Simulation summary

crystal & system & theory & remark & result \\
\hline
the reaction Ir(acac)* + O* → Ir(CH3C(O)CC(CH3)O)* + OH* on Ir(211) & acac: acetylacetonate & harmonic transition-state theory on rev-vdW-DF2 & this method missed its lab check on barriers & log10(kf/s⁻¹) at 200 °C, per site at unit coverages -2.7; log10(kf/s⁻¹) at 300 °C, per site at unit coverages 0.1; log10(kf/s⁻¹) at 400 °C, per site at unit coverages 2.1; log10 of the backward rate constant in site⁻¹ s⁻¹ at 300 °C and unit coverages -0.7 \\
reaction Ru(tmm)(CO)3* → Ru(CO)3* + tmm* on Ru(0001) precovered with 5.0 O per nm² & 1.59 nm² cell, tmm: trimethylenemethane & harmonic transition-state theory on rev-vdW-DF2 & this method missed its lab check on clean surfaces' barriers; DFT didn't follow the whole path; may be too fast, as any rise to the separated fragments isn't counted & log10 k_fwd (s⁻¹) at 200 °C 6.7; log10 k_fwd (s⁻¹) at 300 °C 7.8; log10 k_fwd (s⁻¹) at 400 °C 8.5; log10 of the reactive sticking coefficient at 300 °C, neglecting site blocking by the layer 0.0 \\
the reaction Al(N(CH3)2)(CH3)2* → Al(CH3)2* + N(CH3)2* on Mo(321) & - & harmonic transition-state theory on RPBE//rev-vdW-DF2 & - & log10 k_fwd (s⁻¹) at 200 °C 12.7; log10 k_fwd (s⁻¹) at 300 °C 12.8; log10 k_fwd (s⁻¹) at 400 °C 12.8; log10 of the backward rate constant in site⁻¹ s⁻¹ at 300 °C and unit coverages 3.6; log10 of the probability of reaction per surface impingement from the gas at 300 °C 0.0 \\
formation of RhCl(CO)* and CO* from RhCl(CO)₂* on rhodium (111) precovered with NH at an areal density of 4.0 × 10¹⁴ cm⁻² & in-plane cell area 1.01 nm² & harmonic transition-state theory on RPBE//rev-vdW-DF2 & the barrier may be too high, as the path starts above the reactants' lowest state; the layer rearranges into a higher form than its reference, and a lower one may exist; the saddle is mainly another motion than the bond's breaking; may be too fast, as any rise to the separated fragments isn't counted & log10 k_fwd (s⁻¹) at 200 °C 8.0; log10 k_fwd (s⁻¹) at 300 °C 8.8; log10 k_fwd (s⁻¹) at 400 °C 9.4; log10 of the reactive sticking coefficient at 300 °C, neglecting site blocking by the layer 0.0 \\